| compound | system | functional | remark | result |
|---|---|---|---|---|
| gas-phase ligand exchange Ru(acac)2(CO)2 + AlH3 → RuH(acac)(CO)2 + AlH2(acac) | acac: acetylacetonate | transition-state theory with Eckart tunneling on PBE0-D3(BJ)//ωB97X-D3(BJ) (ωB97X-V for some structures) | not checked against measurements; one step's saddle wasn't found in DFT; overstated, as the saddle lies below the reactants | log10 k at 100 °C (high-pressure limit, k in cm³ molecule⁻¹ s⁻¹) -9.4; log10 k at 200 °C (high-pressure limit, k in cm³ molecule⁻¹ s⁻¹) -9.6; log10 k at 300 °C (high-pressure limit, k in cm³ molecule⁻¹ s⁻¹) -10.1; log10 k at 400 °C (high-pressure limit, k in cm³ molecule⁻¹ s⁻¹) -10.5 |
| the gas-phase abstraction WH2Cp2 + Br → WHCp2 + HBr | - | transition-state theory with Eckart tunneling on PBE0-D3(BJ)//ωB97X-D3(BJ) | not checked against measurements; in ωB97M-V at 300 °C it's limited by collisions, so only an upper bound; overstated, as the saddle lies below the reactants; strong spin-orbit coupling is left out | log10 k at 100 °C (high-pressure limit, k in cm³ molecule⁻¹ s⁻¹) -9.6; log10 k at 200 °C (high-pressure limit, k in cm³ molecule⁻¹ s⁻¹) -9.5; log10 k at 300 °C (high-pressure limit, k in cm³ molecule⁻¹ s⁻¹) -9.5; log10 k at 400 °C (high-pressure limit, k in cm³ molecule⁻¹ s⁻¹) -9.4 |
| gas-phase ligand-exchange reaction GaHF2 + SiH4 → GaH2F + SiH3F | - | transition-state theory with Eckart tunneling on ωB97M-V//ωB97X-D3(BJ) | not checked against measurements | log10 k at 100 °C (high-pressure limit, k in cm³ molecule⁻¹ s⁻¹) -16.5; log10 k at 200 °C (high-pressure limit, k in cm³ molecule⁻¹ s⁻¹) -15.7; log10 k at 300 °C (high-pressure limit, k in cm³ molecule⁻¹ s⁻¹) -15.2; log10 k at 400 °C (high-pressure limit, k in cm³ molecule⁻¹ s⁻¹) -14.8 |
| gas-phase proton-transfer reaction PtCl2(CO)2 + CH3CH2OH → Pt(CH3CH2O)Cl(CO)2 + HCl | - | transition-state theory with Eckart tunneling on r2SCAN-D4//ωB97X-D3(BJ) | the same calculation in ωB97M-V missed its lab check on rates | log10 k at 100 °C (high-pressure limit, k in cm³ molecule⁻¹ s⁻¹) -28.3; log10 k at 200 °C (high-pressure limit, k in cm³ molecule⁻¹ s⁻¹) -25.5; log10 k at 300 °C (high-pressure limit, k in cm³ molecule⁻¹ s⁻¹) -23.7; log10 k at 400 °C (high-pressure limit, k in cm³ molecule⁻¹ s⁻¹) -22.4 |
| the gas-phase protolysis Si(OCH3)4 + CH3CH2OH → Si(OCH2CH3)(OCH3)3 + CH3OH | - | transition-state theory with Eckart tunneling on PBE0-D3(BJ)//ωB97X-D3(BJ) | the same calculation in ωB97M-V missed its lab check on rates | log10 k at 100 °C (high-pressure limit, k in cm³ molecule⁻¹ s⁻¹) -27.5; log10 k at 200 °C (high-pressure limit, k in cm³ molecule⁻¹ s⁻¹) -25.0; log10 k at 300 °C (high-pressure limit, k in cm³ molecule⁻¹ s⁻¹) -23.3; log10 k at 400 °C (high-pressure limit, k in cm³ molecule⁻¹ s⁻¹) -22.1 |
| gas-phase ligand-exchange reaction WBr5 + SiH3N(CH3)2 → W(N(CH3)2)Br4 + SiH3Br | - | transition-state theory with Eckart tunneling on ωB97M-V//ωB97X-D3(BJ) (ωB97X-V for some structures) | not checked against measurements; overstated, as the saddle lies below the reactants; strong spin-orbit coupling is left out | log10 k at 100 °C (high-pressure limit, k in cm³ molecule⁻¹ s⁻¹) -17.9; log10 k at 200 °C (high-pressure limit, k in cm³ molecule⁻¹ s⁻¹) -17.7; log10 k at 300 °C (high-pressure limit, k in cm³ molecule⁻¹ s⁻¹) -17.5; log10 k at 400 °C (high-pressure limit, k in cm³ molecule⁻¹ s⁻¹) -17.3 |
| gas-phase oxidative addition of SiH2Cl2 to RuCl2(CO)2 to form Ru(SiH2Cl)Cl3(CO)2 | - | transition-state theory with Eckart tunneling on PW6B95-D3(BJ)//ωB97X-D3(BJ) (ωB97X-V for some structures) | the same calculation in ωB97M-V missed its lab check on rates; a lower saddle may exist; needs a change of spin, so may be far slower; may be far slower at low pressure; a path in another spin may be far faster | log10 of the high-pressure rate constant k∞ (cm³ molecule⁻¹ s⁻¹) on the triplet potential energy surface at T = 100 °C -34.8; log10 of the high-pressure rate constant k∞ (cm³ molecule⁻¹ s⁻¹) on the triplet potential energy surface at T = 200 °C -30.5; log10 of the high-pressure rate constant k∞ (cm³ molecule⁻¹ s⁻¹) on the triplet potential energy surface at T = 300 °C -27.6; log10 of the high-pressure rate constant k∞ (cm³ molecule⁻¹ s⁻¹) on the triplet potential energy surface at T = 400 °C -25.6 |
| gas-phase abstraction TiCpCl3 + GeH3 → TiCpCl2 + GeH3Cl | - | transition-state theory with Eckart tunneling on PW6B95-D3(BJ)//ωB97X-D3(BJ) | not checked against measurements | log10 k at 100 °C (high-pressure limit, k in cm³ molecule⁻¹ s⁻¹) -13.4; log10 k at 200 °C (high-pressure limit, k in cm³ molecule⁻¹ s⁻¹) -13.6; log10 k at 300 °C (high-pressure limit, k in cm³ molecule⁻¹ s⁻¹) -13.7; log10 k at 400 °C (high-pressure limit, k in cm³ molecule⁻¹ s⁻¹) -13.7 |